First-principles data

r2SCAN shifted to the HSE06 gap + spin-orbit coupling predicts that RhTe6Cl3 (space group R-3c) has an index of refraction at 589 nm for light polarized perpendicular to the c-axis of 3.89 and a refractive index n in the crystallographic c direction at λ = 589 nm of 4.27.
r2SCAN+U+rVV10 shifted to the HSE06 gap predicts that TlVAsI6 (space group P312, #149) has a refractive index n (λ → ∞) of 2.52, an electronic contribution to the dielectric constant of 6.37, an optical constant n at 589 nm of 2.85, a birefringence in the long-wavelength limit of 0.042, a refractive-index anisotropy at 589 nm of 0.077 and a lowest photon energy with direct absorption coefficient α_dir ≥ 1 μm⁻¹ of 2.38 eV.
r²SCAN predicts that Mn4SnS8 (space group R-3m, #166) has a density of states at the Fermi level with spin-orbit coupling of 0.45 per eV per atom.
r²SCAN gives SrYMg2Ni8 (space group R3m, #160) an electric field gradient (EFG) V_zz at strontium nuclei of -0.11 ×10²¹ V/m², an EFG asymmetry (Sr) of 0.00, an absolute value of eQV_zz/h at the strontium nucleus of 0.841 MHz, a highest Sr NQR frequency of 0.140 MHz, an electric field gradient (EFG) V_zz at yttrium nuclei of -0.15 ×10²¹ V/m² and an EFG asymmetry (Y) of 0.00.